Calculated properties

α-cristobalite SiO2(101) surface with 4.9 single silanol groups per nm², Si atom (in H3O3Si; bonded to 2 H and O, and to O of the surface) of the adsorbed product of the step O-SiH3* + O3 → O-SiH2(OOOH)* (earlier: SiH3(NiPr2) binds at O-H and loses NiPr2 as HNiPr2), coverage = 0.61/nm2 | PBEsol ΔSCF on r2SCAN+rVV10 geometries (remark: its lab check passed, but had no case like this; the product may have lower forms) | E_B(Si 2p3/2) (adsorbate-free surface E_vac = 0, calibrated to one experimental line): 107.66 eV | Si 2p3/2 BE shift from the substrate signal: -0.74 eV
unpassivated silicon (100) in the p(2×2) tilted-dimer structure, surface Si atom (bonded to 3 Si, and to Pt of the adsorbate; 0.3 Å below the adsorbate-free surface's top heavy atom) beside reacted Pt(MeCp)Me3 (split into C8H13Pt (on Si) and CH3 (on Si)), coverage = 0.85/nm2 | PBEsol ΔSCF on r2SCAN+rVV10 geometries (remark: its lab check passed, but had no case like this; other products may be lower) | E_B(Si 2p3/2) (adsorbate-free surface E_vac = 0, calibrated to one experimental line): 104.86 eV | Si 2p3/2 BE shift from the substrate signal: 0.52 eV
clean NiSi(010) surface (indexed in Pnma with b as the shortest axis), surface Si atom (bonded to H, 4 Ni and Si; 0.2 Å above the adsorbate-free surface's top heavy atom) beside reacted MeSH (split into CH3S (on Si) and H (on Si)), coverage = 0.89/nm2 | RPBE ΔSCF on r2SCAN+rVV10 geometries (remark: its lab check passed, but had no case like this; the thin slab distorts; the surface is metastable, as it has a lower form; other products may be lower) | Si 2p3/2 binding energy (referenced to the Fermi level, calibrated to one measured line): 99.24 eV | Si 2p3/2 BE shift from the substrate signal: -0.44 eV
bare (0001) β-Si3N4, surface Si atom (bonded to 3 N, and to Cl of the adsorbate; 0.2 Å below the adsorbate-free surface's top heavy atom) beside reacted SiCl4 (split into Cl3Si (on N and Si) and Cl (on Si)), coverage = 0.67/nm2 | r2SCAN ΔSCF on r2SCAN+rVV10 geometries (remark: its lab check passed, but had no case like this; the surface is metastable, as it has a lower form; other products may be lower) | E_B(Si 2p3/2) (adsorbate-free surface E_vac = 0, calibrated to one experimental line): 108.01 eV | Si 2p3/2 BE shift from the substrate signal: 1.20 eV | initial-state Si 2p3/2 chemical shift referenced to the substrate signal: 1.19 eV | relaxation contribution to the Si 2p3/2 chemical shift with respect to the substrate peak: 0.01 eV